First-principles data

| compound | symmetry | system | functional | result | measured |
|---|---|---|---|---|---|
| wurtzite boron phosphide | - | Sn dopant on a B site, 6.25% Sn doping | DFT (r2SCAN) | lattice parameter a 3.262 Å; cell length c 5.368 Å; mean distance between the dopant and its 4 nearest neighbours 2.371 Å; ΔV_atom/V_atom 5.795 % | - |
| Mo4Al3 | I4/mmm, No. 139 | - | DFT (r2SCAN) | lattice parameter a 3.233 Å; cell length c 20.49 Å | - |
| LaNiBN | P4/nmm, No. 129 | - | DFT (r2SCAN) | lattice parameter a 3.751 Å; cell length c 7.362 Å; crystal density 7.130 g cm⁻³; average nearest-neighbour interatomic distance 1.890 Å; shortest interatomic contact 1.449 Å | a = 3.727 Å (tetragonal) |
| scheelite-type BaWO4 | I41/a | Lu substituting for Ba, 1 in 4 | DFT-PBEsol | lattice parameter a 5.463 Å; cell length c 11.89 Å; mean distance between the dopant and its 8 nearest neighbours 2.392 Å; ΔV_atom/V_atom -10.02 % | - |
| ordered Cd0.75Hg0.25S | P-4m2, No. 115 | P dopant on a S site (next to 4 Cd), on 1 of 16 sublattice sites | DFT (r2SCAN) | lattice parameter a 4.138 Å; cell length c 11.93 Å; mean distance between the dopant and its 4 nearest neighbours 2.510 Å; ΔV_atom/V_atom -0.039 % | - |
| Ba2CuGa7 | C222 | Zn substituting for Ga (site 1 of 5), 1 in 21 | DFT (r2SCAN) | lattice parameter a 6.357 Å; b-axis length 6.360 Å; cell length c 10.77 Å; mean distance between the dopant and its 4 nearest neighbours 2.568 Å; ΔV_atom/V_atom 0.011 % | - |
| ZrSn3S4Se4 | C2/m, No. 12 | As dopant on a S site (next to 3 Sn), on 1 of 8 sublattice sites | DFT (r2SCAN) | lattice parameter a 13.25 Å; b-axis length 7.521 Å; cell length c 7.738 Å; mean distance between the dopant and its 3 nearest neighbours 2.701 Å; ΔV_atom/V_atom 0.841 % | - |
| Cd5ZnO6 | C2/m | As substituting for O (site 1 of 2), 1 in 18 | DFT (r2SCAN) | lattice parameter a 5.766 Å; b-axis length 10.02 Å; cell length c 5.728 Å; mean distance between the dopant and its 6 nearest neighbours 2.540 Å; ΔV_atom/V_atom 4.614 % | - |
| Au9AgIn2 | P4/mmm | - | DFT (r2SCAN) | lattice parameter a 4.205 Å; cell length c 12.26 Å | - |
| Cu2In | Cmcm, No. 63 | - | DFT (r2SCAN) | lattice parameter a 8.839 Å; b-axis length 4.740 Å; cell length c 4.293 Å | - |
| Ni3AgAl4 | P4/mmm, No. 123 | - | DFT (r2SCAN) | lattice parameter a 2.874 Å; cell length c 12.42 Å | - |
| SrAuSi | P-3m1, No. 164 | Ca dopant on a Sr site, on 1 of 18 sublattice sites | DFT (r2SCAN) | lattice parameter a 4.268 Å; cell length c 9.290 Å; mean distance between the dopant and its 12 nearest neighbours 3.350 Å; ΔV_atom/V_atom -0.563 % | - |
| ordered Cd0.5Hg0.5S | R3m, No. 160 | - | DFT (r2SCAN) | lattice parameter a 4.184 Å; cell length c 20.43 Å; crystal density 6.066 g cm⁻³; average nearest-neighbour interatomic distance 2.555 Å; shortest interatomic contact 2.550 Å | - |
| ordered Pb2CdSe1.5Te1.5 | Cm, No. 8 | - | DFT (r2SCAN) | lattice parameter a 14.53 Å; b-axis length 4.397 Å; cell length c 12.38 Å | - |
| ordered Cd0.25Hg0.5Zn0.25S | I-42m, No. 121 | - | DFT (r2SCAN) | lattice parameter a 5.785 Å; cell length c 11.51 Å | - |
| Hf3Zr2N4 | C2/m | C substituting for N (next to 5 Hf and 1 Zr), 12.5% C | DFT (r2SCAN) | lattice parameter a 10.70 Å; b-axis length 3.215 Å; cell length c 7.933 Å; mean distance between the dopant and its 6 nearest neighbours 2.275 Å; ΔV_atom/V_atom 0.853 % | - |